Simulation summary

bare InP(110), surface In atom (bonded to 3 P, and to N of the adsorbate; 0.4 Å below the adsorbate-free surface's top heavy atom) beside the adsorbed product of the step Ti(NMe2)4 → Ti(NMe2)3* + NMe2*, coverage 0.68 per nm² by r²SCAN+rVV10 (remark: the product may have lower forms) → minimum bond distance r_min(In–P) 2.53 Å, largest bond length d(In–P) 2.57 Å, surface–adsorbate In–N bond length 2.42 Å